Computed values

| formula | symmetry | case | method | remark | A_iso(¹¹⁵In) [MHz] | anisotropic ¹¹⁵In hyperfine interaction constant b (A∥ = a + 2b) [MHz] |
|---|---|---|---|---|---|---|
| bixbyite In2O3 | Ia-3 | Mg on In's site next to Mo on In's site, charge +1, spin 1/2, on the In site with 6 O at a mean 2.18 Å and the In site with 6 O at a mean 2.19 Å, about C1 symmetry, nucleus: In with 6 O at 2.12 to 2.29 Å, 3.34 Å from the atom with the most spin | PBEsol on HSE06 geometries | the isotropic part lacks core polarization | 502 | 5.76 |
| zincblende InP | F-43m | In antisite on the P site, charge -1, spin 1/2, about Cs symmetry, nucleus: In with 3 P at 2.58 Å and 1 In at 2.63 Å, 2.63 Å from the atom with the most spin | HSE | the isotropic part lacks core polarization | -123 | -1.14 |